Nb14WFe [No. 123], point defect Fe_Nb[0] (site 1 of 5), supercell of 32 atoms / r2SCAN / average outward displacement of the defect's nearest neighbors -0.083 Å / maximum displacement of a host atom from its unrelaxed position 0.084 Å
Hf2TiSi2 [No. 12] / rev-vdW-DF2 / average DOS within approximately ±0.4 eV of the Fermi level 0.667 states/eV per atom